Within DFT-PBEsol, P_Te in CsTe in #55 (substitution level 1/16) is found to have a substitutional energy of 1.8 eV.

S substituting for O (next to 1 Hf, 2 La and 1 Sr) in SrLa2HfO6 in R3 (1 in 18) was studied in r2SCAN+D3(BJ)-ATM (remark: doubtful: it includes the strain energy of another functional's geometry), where its substitutional energy equals 3.0 eV.